DFT results

DFT (PBEsol) run on NaBa2Sr2Ta3O12 (space group Fmmm) (remark: doubtful: the cell and its end members may not have kept one structure) finished: ΔH_mix relative to NaBa4Ta3O12 (Im-3m) and NaSr4Ta3O12 (Im-3m) = 1.600 meV/atom
HSE06 hybrid DFT run on NaBaSr3Ta3O12 (space group R-3m) (remark: doubtful: the cell and its end members may not have kept one structure) finished: ΔH_mix relative to NaBa4Ta3O12 (Im-3m) and NaSr4Ta3O12 (Im-3m) = 1.451 meV/atom